First-principles data

- bare NiSi(010) slab cut from the Pnma cell with b as its shortest edge, reaction aniline → NHPh* + H* (by N-H scission), supercell area of 1.13 nm²: rev-vdW-DF2//r²SCAN+rVV10 (remark: r2SCAN+rVV10 missed its lab check on barriers; the slab has a lower form) ΔE‡ (from the adsorbed state) 0.94 eV, transition-state energy relative to the separated reactants -0.98 eV
- amorphous SiO2 with 4.1 OH/nm², band of the torsion of OH bonded to Si (the lower in wavenumber of 2 such; one mode per cell) at the reacting site after the step O-H* + HfCl4 → O-HfCl3* + HCl, simulation cell of 1.5 nm²: r²SCAN+rVV10 (remark: such values missed their lab check in r2SCAN+rVV10; one small patch, and a learned potential made the glass; the product may have lower forms; less sure, as it couples to atoms that were held) ω_harm 454 cm⁻¹, harmonic wavenumber with deuterium substituted for hydrogen 341 cm⁻¹
- the gas-phase reaction IrHBr2 → IrBr + HBr: transition-state theory on r²SCAN-D4//PBE0-D3(BJ) (remark: not checked against measurements; the saddle lies below the separated products; spin-orbit coupling is treated only roughly) log10[k∞(200 °C)/s⁻¹] -15.0, log10[k∞(300 °C)/s⁻¹] -9.6, log10[k∞(400 °C)/s⁻¹] -5.7
- amorphous TiO2 with 4.1 OH/nm², reaction O-H* + HfCl4 → O-HfCl3* + HCl at a full inhibitor layer of butylphosphonic acid (bound by BuPO3H2 + OH* → PC4H10O3* + H2O; 3.4 per nm²), less one molecule per cell,, 1.46 nm² slab cell, gas phase at 10 Pa: transition-state theory on optB88-vdW//r²SCAN+rVV10 (remark: not checked against measurements; from a constrained structure, not a true saddle; one patch of a glass that a learned potential made; the products lie above the transition state; the reference layer relaxed to a lower form; with estimated vibrations) log10 of the net turnover frequency in s⁻¹ at 150 °C, neglecting competing reactions -12.9, log10 of the net turnover frequency in s⁻¹ at 250 °C, neglecting competing reactions -7.7, log10 of the net turnover frequency in s⁻¹ at 350 °C, neglecting competing reactions -5.9
- Ge–Si bond cleavage in Ge(SiH3)(OH)2-SiH3 (a cluster model of SiGe) by HF2⁻ in aqueous solution, 2 extra explicit H2O, [etchant] = 1 M, associative pathway: PBE0-D3(BJ)/SMD//B3LYP-D4 (remark: this method missed its lab check; the change with temperature is unreliable; ωB97M-V's barriers for Ge and SiGe are far above those from measured etch rates) log10 of the pseudo-first-order Eyring rate constant per bond in s⁻¹ at 80 °C and 1 mol/L etchant -8.3
- wurtzite aluminum nitride, O–Ga defect pair (O_N–Ga_Al), net charge -1 e: r2SCAN meta-GGA (remark: such values missed their lab check, which had only other elements) initial-state shift in Al 2p core-electron binding energy (ΔCEBE) from its perfect-crystal value, for a single atom 5.1 Å from the defect center -0.56 eV
- LiNbO3 in R3c, LiNbO3-type structure, in compression along [10-10], other stresses relaxed: r2SCAN meta-GGA minimum phonon frequency over q-points commensurate with a small supercell at a compressive strain of 12% (excluding acoustic modes at Γ, imaginary given as negative) 2.81 THz, minimum phonon frequency over q-points commensurate with a small supercell at a compressive strain of 16% (excluding acoustic modes at Γ, imaginary given as negative) 1.81 THz
- ScCp2 adsorbed on Al/Sc-terminated Al3Sc(111): rev-vdW-DF2 closest Sc(ads)–Al(surf) contact 2.75 Å, d_min(Sc_ads-Sc_surf) 3.62 Å, closest C(ads)–Sc(surf) contact 2.52 Å, r_max(Sc–C), adsorbate-internal bonds 2.72 Å, longest C–C bond in the adsorbed species 1.43 Å
- a-In-Ga-O (cation ratio In:Ga = 1:2), O atom (bonded to 1 In and 3 Ga; 2.64 Å from the defect) at an O vacancy holding one H (charge -1; as H on metal; the missing O was bonded to 1 In and 3 Ga; nearest metals In at 2.0 Å, Ga at 2.1 Å, Ga at 2.2 Å, Ga at 2.4 Å and Ga at 3.2 Å): r2SCAN meta-GGA (remark: not checked against measurements; a learned potential made the glass; metals trap two of the electrons, and in HSE06 such forms are almost never as stable as charge +1; without the cell's charged background, about 0.2 eV higher per unit of positive charge; with the core hole its sign may differ) initial-state O 1s core-level binding energy shift relative to the O average in the defect-free film -0.17 eV, initial-state ΔBE(O 1s) vs. the same atom without the defect -0.09 eV
- alpha-Al2O3 in R-3c, N on O's site next to interstitial H, charge 0, atom: N with 1 H at 1.02 Å and 4 Al at 1.88 to 2.03 Å, part of the defect: PBEsol ΔSCF on r²SCAN geometries (remark: such values missed their lab check) N 1s XPS chemical shift vs. N on the O site (q = -1) 2.55 eV
- SiCl4 adsorbed on Si(110)-(1×1)-H with monolayer H termination of the top Si atoms, undissociated, 0.80 molecules/nm²: HSE06-D3//r²SCAN+rVV10 (remark: not checked against measurements) adsorption energy, defined as E(adsorbate/surface) − E(surface) − E(free adsorbate) -0.42 eV
- near-interface N dangling bond with mixed back bonds (two Ga, one Al) for Si3N4 on polar-oriented Al0.25Ga0.75N, depth 1.1 Å in Al0.25Ga0.75N from interface 2, Si3N4/Al0.25Ga0.75N(000-1), N face, E_F = E_VBM of Al0.25Ga0.75N, chemical potential set by molecular H2: r2SCAN meta-GGA (remark: one site in one model; not checked against measurements) formation energy of the defect in charge state 0 relative to the same site passivated by hydrogen 2.47 eV, formation energy of the defect in charge state -1 relative to the same site passivated by hydrogen 3.49 eV
- aqueous [Au(H2O)2]⁺, linear, singlet: B3LYP-D4/C-PCM with no outer waters O–H bond length for the most positively charged H 0.975 Å, ZPE 132.3 kJ mol⁻¹, ν_sym(Au–ligand) in the harmonic approximation 413 cm⁻¹, coordination number of gold 2
- an O vacancy in amorphous In-Ga-Zn oxide (In:Ga:Zn = 5:1:3), 168-atom sample no. 6: r2SCAN meta-GGA (remark: a learned potential made the glass; not checked against measurements) ⟨E⟩ over all locally relaxed O sites minus E of the most stable configuration found, charge state +2 1.31 eV, SD of the energy distribution over all O sites, charge +2, each site only locally relaxed 0.52 eV
- rutile TiO2 with 1 Si for Ti in 16 formula units, stress-free, space group Fmmm, the ideal rutile cell's axes a ≤ b: PBEsol on r²SCAN+rVV10 geometries (remark: this method missed its lab check) optical dielectric constant ε_opt (E ∥ a) 7.03, high-frequency relative permittivity ε_∞ in the b direction 7.03, high-frequency relative permittivity parallel to the c axis 8.44
- H_i near the a-HfO2/a-Al2O3 interface, site in a-Al2O3 at 1.4 Å from interface no. 2, bound to 1 O in the +1 state and to 2 Hf in the -1 state: HISS (remark: one site in one model; the H stays a proton, with its electrons on the stack's own atoms; not converged with the cell's size; its depth differs with its charge; the same calculation in HSE06 missed its lab check) U_eff = E(q+1) + E(q−1) − 2E(q) at q = 0 -2.76 eV
- gaseous GeCl3(NHMe): PBE0-D3(BJ) min. d(Ge-Cl) (central atom–ligand) 2.123 Å, upper end of the range of central Ge to ligand Cl distances 2.141 Å, d_Ge-N (central atom-ligand bond) 1.794 Å, partial charge on the central Ge from IAO population analysis 1.12 e, net Bader charge on the Ge center 2.04 e
- CoSi2(110) slab with Co/Si termination and a SiF adsorbate layer, A = 1.21 nm²: optB88-vdW//rev-vdW-DF2 (remark: not checked against measurements; at best metastable in rev-vdW-DF2) mean energy of formation per adspecies at a surface density of 12.4 nm⁻², relative to HF(g), SiH4(g) and H2(g) -1.44 eV
- indium(III) arsenide (InAs) in F-43m, calcium replacing indium at the intrinsic stacking fault on the (111) plane, net charge -1 e: r²SCAN (VASP) (remark: not checked against measurements; uncertain by about 0.005 eV from the potential step across the fault) dopant segregation energy at the site closest to the fault plane, taken from the side of the polar fault with the lower dopant energy, negative values meaning segregation is favored -0.072 eV
- reduced-density amorphous InGaZnO4 (ρ = 4.75 g cm⁻³), O atom (bonded to 2 In and 1 Zn; 3.49 Å from the defect) at an O vacancy holding two H (charge +2; as one H on metal and a hydroxyl; the missing O was bonded to 2 In and 1 Ga; nearest metals Ga at 1.7 Å, In at 2.0 Å, In at 2.3 Å, In at 3.6 Å and Zn at 4.6 Å): r2SCAN meta-GGA (remark: not checked against measurements; a learned potential made the glass; without the cell's charged background, about 0.2 eV higher per unit of positive charge; with the core hole its sign may differ) initial-state O 1s core-level binding energy shift relative to the O average in the defect-free film -0.17 eV, initial-state ΔBE(O 1s) vs. the same atom without the defect 0.20 eV
- atomic F on unsupported 1L MoS2, areal density of adsorbates: 0.72 nm⁻²: r²SCAN+rVV10 (remark: not checked against measurements) adsorption energy, defined as E(adsorbate/surface) − E(surface) − E(free adsorbate) -1.39 eV, adsorption energy with respect to 1/2 F2(g) -0.53 eV
- aqueous cleavage of the Si-H bond of Si(AsH2)(SiH3)(OH)-H (a cluster model of silicon with arsenic) by water, associative mechanism, in pure water, 3 extra water molecules treated explicitly: ωB97M-V/C-PCM//B3LYP-D4 (remark: this method missed its lab check) Δ‡G at 25 °C (greatest increase from the reactants or any preceding local minimum) 107.4 kJ mol⁻¹, log10 k (Eyring, per bond, k in s⁻¹, 25 °C, pure water) -6.0
- gaseous ZrF3(NMe2)⁻, doublet, anion of: (dimethylamido)trifluorozirconium: ωB97X-D3(BJ) centre-to-ligand Zr–F distance 1.997 Å, Zr–N separation 2.115 Å, F-Zr-F bond angle (min.) 95 °, widest F–Zr–F angle 158 °, smallest F–Zr–N bond angle 92 °, maximum F-Zr-N angle 142 °
- Zn/Ta co-substituted GaN in the layered hexagonal phase, kept flat, with cation-site fractions of 16.7% and 8.33%, respectively, σ = 0, single SQS configuration, Ga36Zn8Ta4N48: DFT-LDA (remark: not checked against measurements) a 3.321 Å, unit-cell dimension along the c axis 4.630 Å